DFT results

| Compound | Space group | Theory | Remark | Mixing energy relative to CdCuF4 and ZnCuF4 in the I4/mcm structure [meV per atom] |
|---|---|---|---|---|
| Cd1 Cu2 F8 Zn1 | I422 | GGA-PBE | doubtful: the cell and its end members may not have kept one structure | 4.992 |